Formula & Space group & Case & Theory & n_BSE(589 nm) & lab value \\
\hline
beta-TaNO & #14 & at a pressure of 10 GPa & HSE06+BSE & 2.939 & - \\
CaAl₂SiO₆ & #9 & - & HSE06+BSE & 1.774 & CaAl2SiO6 (clinopyroxene, C2/c): refractive index = 1.735 (at 589 nm, greatest principal value) \\
Lu₂ScAlO₆ & #12 & uniaxially strained by +3% along [010] & HSE06+BSE & 2.129 & - \\
InSiGe₂C₃N & #6 & in the unit cell of GaSiGe₂C₃N & HSE06+BSE & 2.725 & - \\